DFT results

Q: What does GGA-PBE give for the (010) surface of Ca4CTeI2 (space group C2/m) (6.2 Å film)?
A: The E_vac − E_VBM is 3.05 eV.

Q: What does PET-OMAD-S (machine-learned potential) give for PbSi3Ge2Sn2 (space group Fmm2)?
A: The Voigt–Reuss–Hill shear modulus is 26.48 GPa, the Hill-averaged Young's modulus is 68.67 GPa, the highest Gamma-point phonon wavenumber of the calculated cell is 426.3 cm^-1 and the energy relative to the composition-weighted average of Si₂GeSn and Pb₂GeSn in their Pmm2 forms is 43.35 meV atom⁻¹.

Task: estimate the optB86b-vdW result for CHfN₃Ti₃ (space group No. 160).
Answer: N(E) within ~0.4 eV of EF 0.365 states/eV per atom

Task: estimate the optB88-vdW+U result for ordered Hf₀.₅Ti₀.₅NbO₄ (space group No. 35).
Answer: net magnetic moment μ 0.17 μB/atom

Task: estimate the GGA-PBEsol result for a Pb atom occupying an In lattice site in α′-Ag₃In (space group No. 221) (substitution level 1/8).
Answer: substitutional energy 0.72 eV

Task: estimate the LAK result for HfTiZr2O8 (space group P-1).
Answer: directionally averaged hole effective mass (harmonic mean) 2.159 m0

Task: estimate the RPBE result for a (101̄0)-oriented surface of L11 CuNi (t_film = 5.7 Å).
Answer: net magnetic moment μ 0.17 μB/atom

Task: estimate the GGA-PBEsol result for a neutral native As interstitial in ordered InAs₀.₇₅P₀.₂₅ (space group No. 215) (simulation box of 32 atoms).
Answer: maximum host-atom displacement 1.150 angstrom

Q: What does r²SCAN give for a (001)-oriented surface of MoW₂ (space group No. 139) (t_film = 14.2 Å) (remark: doubtful: it includes the strain energy of another functional's geometry)?
A: The surface energy is 4.37 J/m2.

Q: What does HSEsol give for ordered Al₀.₅Ga₀.₅Te₀.₅Se₀.₅ (space group No. 6) (remark: doubtful: it includes the strain energy of another functional's geometry)?
A: The energy relative to the composition-weighted average of Al₂TeSe and Ga₂TeSe in their R3m forms is -13.87 meV atom⁻¹.

Q: What does SevenNet-l3i5 (machine-learned potential) give for a neutral vacant Ni site in Cu₂Ni (space group No. 139) (in the copper-rich limit, using a cell of 27 atoms)?
A: The energy of formation is 1.08 eV.

Q: What does PBE+D3(BJ) give for an I atom occupying a S lattice site in berndtite (S₂Sn) (space group No. 164) (doped at 1 in 18, biaxially strained by +1.6% in the (0001) plane)?
A: The substitutional energy is 0.44 eV.

Q: What does LDA give for Ge substituting for Bi in NaBi (space group P4/mmm) (12.5% Ge)?
A: The N(E) within ~0.4 eV of EF is 0.357 states/eV per atom.

Q: What does PW91+SOC give for a (110)-oriented surface of zinc-blende Si₀.₅Ge₀.₅ (H-passivated thin film, t = 7.9 Å)?
A: The electron affinity (EA) is 3.38 eV.

Q: What does PET-OMat-S (machine-learned potential) give for NbRu₂Ti (space group No. 123)?
A: The softest optical mode frequency at q = 0 (negative if unstable) is 136.0 cm^-1.

When bulk Fe (Im-3m) is measured, the band gap is 0 eV (a metal, no gap).
Q: What does r2SCAN+rVV10 give for a (001)-oriented surface of bcc Fe (t_film = 15.6 Å)?
A: The theoretical band-gap energy is 0.00 eV.

Q: What does MACE-MPA-0 (machine-learned potential) give for a neutral vacant N site (next to 2 Hf, 1 Ti and 3 Zr) in ordered Hf₀.₄Zr₀.₄Ti₀.₂N (space group No. 12) (30-atom host supercell, chemical potentials taken from the elemental phases)?
A: The energy of formation is 3.06 eV.

Q: What does GGA-PBEsol give for a Ge atom occupying a Si lattice site (next to 3 Co, 6 Si and 1 Ti) in CoNiSi₆Ti (space group No. 156) (substitution level 1/24)?
A: The N(E) within ~0.4 eV of EF is 0.306 states/eV per atom.

Q: What does HSEsol give for a (112̄0)-oriented surface of Al₃AsNP (space group No. 156) (t_film = 7.3 Å)?
A: The E_vac − E_VBM is 5.77 eV.

Task: estimate the GGA-PBEsol result for a (101)-oriented surface of LaMn₂Si₂ (space group No. 139) (t_film = 7.4 Å).
Answer: surface energy 1.88 J/m2

Q: What does r²SCAN give for ordered Ta₀.₂Nb₀.₈N (space group No. 187)?
A: The N(E) within ~0.4 eV of EF is 0.113 states/eV per atom.

Q: What does GGA-PBE give for a (100)-oriented surface of ordered Mg₀.₅Cd₀.₅Se (space group No. 31) (t_film = 8.5 Å)?
A: The theoretical band-gap energy is 2.06 eV.

Task: estimate the PW91 result for AsCrCsPTe₇ (space group No. 1) (remark: doubtful: the gap is so narrow that the bands may be inverted).
Answer: me* 0.33 m0

Q: What does GGA-PBE give for the (110) surface of HgLi3 (space group Fm-3m) (9.2 Å film)?
A: The work function is 3.29 eV.